According to DFT-r2SCAN, substitutional Te on the P site (TeP) (site 2 of 3) in In6N2P3Sb [Pm, monoclinic] (1/6 substitution) has a substitution energy of 0.32 eV.